Rb2SiH6 in #225, -3% isotropic strain within the (111) plane; r²SCAN; effective mass of electrons: 0.44 m_0
Na3AuTe2 in I4132, on the lattice of Ag3AuTe2; r²SCAN; effective mass of electrons: 0.46 m_0
ZrMg2SiO6 in #146; HLE17; effective mass of electrons: 2.05 m_0
anatase (titanium dioxide), [001], [100] shear strain component = +3.38%; GGA-PBEsol; effective mass of electrons: 0.57 m_0; vs measured: unstrained TiO2 (anatase, I41/amd): electron mass = 1 m_e (single crystal)